Computed values

* surface reaction SiClF_ads → SiCl_ads + F_ads on CoSi2(110), Co/Si termination: rev-vdW-DF2 length of the breaking F-Si bond in the transition state 1.96 Å, magnitude of the imaginary frequency at the transition state in the rigid-slab approximation 139 cm-1, net adsorbate charge at the transition state from Bader analysis -0.47 e, zero-point energy contribution to the forward activation barrier -0.04 eV